r2SCAN meta-GGA run on Ba2BiTaO6 in C2/m, No. 12 finished: electron effective mass m* = 0.56 m₀
r2SCAN+rVV10 run on CsIn2Cl3 in Pmc21, No. 26 finished: electron effective mass m* = 0.90 m₀
r2SCAN+rVV10 run on (NH4)4(CO3)(HCO3)2·H2O in Fmm2, No. 42 finished: electron effective mass m* = 0.65 m₀
r2SCAN meta-GGA run on BiMnS2Cl in Pnma, No. 62 finished: electron effective mass m* = 0.59 m₀
r2SCAN+rVV10 run on CsAg2PSe4 in I222, No. 23 finished: electron effective mass m* = 0.84 m₀
r2SCAN+rVV10 run on C18H12F4 in P-1, No. 2 finished: electron effective mass m* = 2.30 m₀
r2SCAN meta-GGA run on BaO6H4 in P1, No. 1 finished: electron effective mass m* = 1.10 m₀
r2SCAN+rVV10 run on BaYAgTeSe2 in Cmcm, No. 63 finished: electron effective mass m* = 0.73 m₀
r2SCAN+rVV10 run on NdSeCl in Pnma, No. 62 finished: electron effective mass m* = 1.10 m₀
r2SCAN+U run on MnFeGaO4 in Imma, No. 74 finished: electron effective mass m* = 2.60 m₀
r2SCAN+rVV10 run on TlAgPb2Cl6 in R3, No. 146 finished: electron effective mass m* = 1.40 m₀
r2SCAN meta-GGA run on K2CaCeO4 in P2/m, No. 10 finished: electron effective mass m* = 29.00 m₀
r2SCAN+rVV10 run on CsTlZnBr4 in P21/m, No. 11 finished: electron effective mass m* = 0.72 m₀
r2SCAN meta-GGA run on RbTa3O6(SeO3)2 in P-3m1, No. 164 finished: electron effective mass m* = 1.20 m₀
r2SCAN meta-GGA run on beta-CdC2O4 finished: electron effective mass m* = 4.60 m₀
r2SCAN meta-GGA run on EuAl4S7 in Pmn21, No. 31 finished: electron effective mass m* = 0.62 m₀
r2SCAN+rVV10 run on C8H3ClO3 in P-1, No. 2 finished: electron effective mass m* = 18.00 m₀
r2SCAN+rVV10 run on NaRuCl5 in C2/c, No. 15 finished: electron effective mass m* = 40.00 m₀
r2SCAN+rVV10 run on SeO2 in P212121, No. 19 finished: electron effective mass m* = 1.80 m₀
r2SCAN+U run on YFeCrO5 in P21/c finished: electron effective mass m* = 3.20 m₀
r2SCAN meta-GGA run on In2SnO5 in Cmcm, No. 63 finished: electron effective mass m* = 0.24 m₀
r2SCAN meta-GGA run on RbH2Cl3 in C2/c finished: electron effective mass m* = 0.44 m₀
r2SCAN+rVV10 run on RbCaCl3 in I4/mcm, No. 140 finished: electron effective mass m* = 0.43 m₀
r2SCAN meta-GGA run on NaMg2IO6 in Pnnm, No. 58 finished: electron effective mass m* = 0.56 m₀
r2SCAN meta-GGA run on AcMg2NbN4 in Pmn21, No. 31 finished: electron effective mass m* = 0.58 m₀
r2SCAN+rVV10 run on AuGaI4 in I-4, No. 82 finished: electron effective mass m* = 0.66 m₀
r2SCAN+rVV10 run on CdTe in I4/m, No. 87 finished: electron effective mass m* = 0.16 m₀; vs measured: CdTe (F-43m): electron mass = 0.0963 m_e
r2SCAN meta-GGA run on Rb2CuAgH4 in Fddd, No. 70 finished: electron effective mass m* = 0.40 m₀
r2SCAN+rVV10 run on Bi3AsSe3 in P21/m, No. 11 finished: electron effective mass m* = 0.23 m₀
r2SCAN+rVV10 run on MgSe in P42/mnm finished: electron effective mass m* = 0.23 m₀
r2SCAN+rVV10 run on K3YPu2S6 in C2/m finished: electron effective mass m* = 39.00 m₀
r2SCAN meta-GGA run on Rb3Pb2PaO6 in P-3m1, No. 164 finished: electron effective mass m* = 1.80 m₀